Computed values

## PtTeCl2 (P-1, triclinic), 2D sheet, 2 layers
r2SCAN+rVV10 results
computed smallest direct gap: 1.544 eV

## La2H4BrCl (P2/m)
HSE06+D3 results
mean distance from Br to its 7 nearest neighbours: 3.113 Å
mean distance from Cl to its 7 nearest neighbours: 2.974 Å

## Al2TeS (P4/mmm)
DFT-LDA results
computed band gap: 0.00 eV

## YAgS2 (P3m1, trigonal)
hybrid DFT (HSE06) results
elastic constant C44: 10.35 GPa
Poisson's ratio (Hill average): 0.355
longitudinal speed of sound in a polycrystal: 4.394 km/s
transverse speed of sound in a polycrystal: 2.083 km/s
elastic Debye temperature: 243.6 K